DFT results

The (11-26) surface of LaCu3S3 in R-3 was studied in DFT (r2SCAN), where its surface energy per unit area equals 0.49 J m⁻².

Within DFT (r2SCAN), B2 ScCd in Pm-3m, cubic is found to have a volume of 21.9 Å³/atom.